DFT results

At the DFT-r2SCAN level, a neutral vacant carbon site in ScHf3C2S2 (P3m1) (site 1c at 2/3 1/3 0.9, C-rich) shows a formation energy of 2.97 eV.

According to DFT-r2SCAN, a neutral vacant fluorine site in SrCuSeF (P4/nmm) (F-rich) has a formation energy of 6.79 eV.

According to DFT-r2SCAN, a neutral vacant tin site in MgSnO3 (R3c) (Sn-rich) has a formation energy of 11.07 eV.

According to DFT-r2SCAN, a neutral Ti vacancy in TiPdSi (Pnma) (Ti-rich) has a formation energy of 3.46 eV.

At the DFT-r2SCAN level, a neutral vacant boron site in Cr5B2P (I4/mcm) (B-rich) shows a formation energy of 2.14 eV.

At the DFT-r2SCAN level, a neutral vacant molybdenum site in triclinic ZnMoO4 (site 2i at 0.49 0.01 0.24, Mo-rich) shows a formation energy of 11.22 eV.

At the DFT-r2SCAN level, a neutral vacant hafnium site in hafnon (HfSiO4) (Hf-rich) shows a formation energy of 20.23 eV.

At the DFT-r2SCAN level, a neutral vacant molybdenum site in C15 ZrMo2 (Mo-rich) shows a formation energy of 3.53 eV.

At the DFT-r2SCAN level, a neutral vacant zirconium site in ZrO2 (P4_2/nmc) (Zr-rich) shows a formation energy of 15.11 eV.

At the DFT-r2SCAN level, a neutral Mg vacancy in MgO (Fm-3m) (Mg-rich) shows a formation energy of 9.25 eV.

At the DFT-r2SCAN level, a neutral Ir vacancy in IrTaO4 (I41md) (Ir-rich) shows a formation energy of 0.18 eV.

At the r2SCAN+rVV10 level, a neutral vacant tellurium site in Zr5Te6 (P-3m1) (site 6i at 0.11 0.89 0.29, Te-rich) shows a formation energy of 3.91 eV.

According to DFT-r2SCAN, a neutral vacant oxygen site in Lu3Ga5O12 garnet (O-rich) has a formation energy of 4.91 eV.

At the DFT-r2SCAN level, a neutral vacant iodine site in Li4Al3Ge3O12I sodalite (I-rich) shows a formation energy of 3.41 eV.

According to r2SCAN+rVV10, a neutral vacant gold site in La3Au3Sb4 (I-43d) (Au-rich) has a formation energy of 1.04 eV.

At the DFT-r2SCAN level, a neutral vacant sodium site in Na2ZrSe3 (C2/m) (site 2a at 0 0 0, Na-rich) shows a formation energy of 3.16 eV.

At the DFT-r2SCAN level, a neutral vacant tungsten site in Aurivillius-phase Bi2W2O9 (Pbcn) (W-rich) shows a formation energy of 13.29 eV.

At the DFT-r2SCAN level, a neutral vacant aluminum site in InAlP2 (I-42d) (Al-rich) (remark: ends as P on Al's site beside a vacancy of P) shows a formation energy of 4.94 eV.

At the r2SCAN+rVV10 level, a neutral vacant gallium site in InGa3As4 (P-43m) (Ga-rich) shows a formation energy of 3.53 eV.

At the r2SCAN+U level, a neutral vacant magnesium site in MgV2O4 (I4_1/a) (Mg-rich) shows a formation energy of 5.28 eV.

According to DFT-r2SCAN, a neutral vacant calcium site in CaGe4O9 (C2) (Ca-rich) has a formation energy of 11.58 eV.

According to DFT-r2SCAN, a neutral vacant yttrium site in YB6 (Pm-3m) (Y-rich) has a formation energy of 2.38 eV.

At the r2SCAN+rVV10 level, a neutral vacant sulfur site in Bi3SbS6 (P2_1/m) (site 2e at 0.23 0.25 0.26, S-rich) shows a formation energy of 1.59 eV.

At the DFT-r2SCAN level, a neutral vacant nitrogen site in antiperovskite Ti3AlN (N-rich) shows a formation energy of 3.67 eV.

At the r2SCAN+rVV10 level, a neutral Sb vacancy in CuAu-ordered InGaSb2 (P-4m2) (Sb-rich) shows a formation energy of 2.66 eV.

According to DFT-r2SCAN, a neutral Ru vacancy in Y3Mg7Ru (P63/mmc) (Ru-rich) has a formation energy of 1.38 eV.

At the DFT-r2SCAN level, a neutral N vacancy in Zr5N6 (C2/m) (site 8j at 0.24 0.17 0.24, N-rich) shows a formation energy of 3.69 eV.

According to DFT-r2SCAN, a neutral vacant yttrium site in Y3GaO6 (Cmc2_1) (site 8b at 0.19 0.39 0.05, Y-rich) has a formation energy of 13.34 eV.

At the DFT-r2SCAN level, a neutral As vacancy in SrAg3As2 (C2/m) (site 4i at 0.48 0 0.83, As-rich) shows a formation energy of 0.97 eV.

According to DFT-r2SCAN, a neutral vacant scandium site in Sc3MgO (Pm-3m) (Sc-rich) has a formation energy of 1.57 eV.

According to DFT-r2SCAN, a neutral Ga vacancy in GaAlP2 (P-4m2) (Ga-rich) has a formation energy of 4.90 eV.

At the DFT-r2SCAN level, a neutral vacant palladium site in YMgPd (P-62m) (site 1a at 0 0 0, Pd-rich) shows a formation energy of 2.25 eV.